Calculated properties

* amorphous In-Ga-Zn oxide (In:Ga:Zn = 2:3:1), O atom (neighbours Ga at 1.97 Å (which has 5 O), Ga at 2.02 Å (5 O), In at 2.29 Å (6 O), In at 2.31 Å (6 O)), defect-free, quenched sample 2, rearranged to a lower form, 1 eV broadening, energy scale calibrated to ZnO's measured peak: LAK with a full core hole on r²SCAN geometries (remark: such values missed their lab check; a learned potential made the glass) rising-edge energy at 0.25 Mb in the O K-edge absorption spectrum 532.27 eV, center of gravity of the O K-edge absorption from 528 to 548 eV 538.33 eV, X-ray absorption peak energy E$_p$ (O K edge, 1st of 3 peaks) 533.8 eV, energy position of oxygen K-edge XANES peak 2 of 3 538.3 eV, O K-edge absorption peak energy (3rd of 3 peaks) 542.6 eV
* ZB gallium monoarsenide, $\mathrm{O_{As}}$–$\mathrm{Ga_{As}}$ pair, charge 0, spin 1/2, about C1 symmetry, nucleus: As with 4 Ga at 2.45 to 2.50 Å, 4.04 Å from the atom with the most spin: r²SCAN on HSE06 geometries arsenic-75 quadrupolar coupling constant C$_Q$ 17.6 MHz, spin density integrated over the atom's Voronoi cell 0.061 electrons